Nb-Ni-Pt compound NbNi$_{4}$Pt [F$\bar{4}$3m] by DFT-r2SCAN => net moment 0.16 μB per atom
Mg$_{2}$CrBr$_{6}$ (magnesium chromium bromide) [C2/m] by r2SCAN+U+rVV10 => net moment 0.00 μB per atom
Ag3PdF6 [Fmmm] by DFT-r2SCAN => net moment 0.00 μB per atom
Ti$_{6}$RhSb$_{2}$ (titanium rhodium antimonide) [P$\bar{6}$2m] by DFT-r2SCAN => net moment 0.00 μB per atom
Ti-Rh-Sn compound Ti$_{3}$Rh$_{2}$Sn$_{3}$ [P$\bar{6}$2m] by DFT-r2SCAN => net moment 0.07 μB per atom
BaPuTi2O6 [P4/mmm] by r2SCAN+U => net moment 0.60 μB per atom
CePaS$_{4}$ (cerium protactinium sulfide) [I4$_{1}$/amd] by DFT-r2SCAN => net moment 0.00 μB per atom
In3WO7 [P1] by r2SCAN+U => net moment 0.00 μB per atom
KAgPuSeS2 [P21/m] by r2SCAN+rVV10 => net moment 0.67 μB per atom
Hf-Ta-Mn compound HfTaMn [Imma] by DFT-r2SCAN => net moment 0.22 μB per atom
KNa$_{2}$HfCl$_{8}$ (potassium sodium hafnium chloride) [P2/m] by r2SCAN+rVV10 => net moment 0.00 μB per atom
RbMnBeAs$_{2}$ (rubidium manganese beryllium arsenide) [I$\bar{4}$m2] by DFT-r2SCAN => net moment 0.80 μB per atom
YCr(PO$_{4}$)$_{2}$ [P$\bar{3}$m1] by r2SCAN+U => net moment 0.00 μB per atom
Cs$_{3}$TlV$_{2}$Cl$_{9}$ (cesium thallium vanadium chloride) [C2/m] by r2SCAN+U+rVV10 => net moment 0.00 μB per atom
Mn-Pd-Pt compound MnPd$_{3}$Pt$_{4}$ [I4/mmm] by DFT-r2SCAN => net moment 0.74 μB per atom
PbCrF$_{4}$ (lead chromium fluoride) [I4/mcm] by r2SCAN+U => net moment 0.67 μB per atom